Computed values

| Formula | System | Theory | Remark | Stable charge with the Fermi level at the VBM of 4H-SiC [e] | Stable charge with the Fermi level at the CBM of 4H-SiC [e] |
|---|---|---|---|---|---|
| vacant Si site near the SiO2/4H-SiC interface, SiO2 on both polar faces | 5.8 Å into the 4H-SiC from interface 1, the Si face, (0001), of 4H-SiC against SiO2, at a site bonded to 4 C | DFT (r2SCAN) | one site in one model; shallow levels aren't counted; the defect moves or rebonds away from this site | 2 | -3 |